| Crystal | Symmetry | System | Theory | First-shell Ti bond distance (max.) [Å] | Strain along the (100) plane normal [%] |
|---|---|---|---|---|---|
| Ti2ZnGe3 | Amm2 | biaxially strained by +2% in the (100) plane | DFT (r2SCAN) | 3.277 | -1.403 |